Computed values

a shorted capacitor of polar (Pca21) Hf0.5Zr0.5O2 (001) between Ta-ended TaN(111) electrodes, 8 cation planes thick, ordered alloy, rock-salt TaN strained to fit the film, abrupt single-domain model, polarization counted from cubic fluorite, with 1/2 O removed and 1/2 F added for each outermost cation at its top interface, polarized toward the top interface, at the interface that the polarization points toward | r2SCAN+rVV10 (remark: not checked against measurements; an electrode reconstructed) | greatest height of the film's O beyond its outermost cations 0.45 Å
zero-bias junction of FE Hf0.5Zr0.5O2(001) (Pca2_1) with O-terminated RuO2(100) on both sides, 8 cation planes thick, ordered alloy, rutile RuO2 strained to fit the film, abrupt single-domain model, polarization counted from cubic fluorite, with 1/2 O removed and 1/2 F added for each outermost cation at its top interface, polarized away from the top interface, at the interface that the polarization points away from | r2SCAN+rVV10 (remark: not checked against measurements; the film reconstructed here) | greatest height of the film's O beyond its outermost cations 1.29 Å
ferroelectric o-phase (Pca21) ZrO2 (001) layer between two grounded Mo (110) contacts, 8 cation planes thick, bcc Mo strained to fit the film, abrupt single-domain model, polarization counted from cubic fluorite, with 1/2 F added for each outermost cation at its top interface, polarized away from the top interface, at the interface that the polarization points away from | r2SCAN+rVV10 (remark: not checked against measurements) | greatest height of the film's O beyond its outermost cations 1.77 Å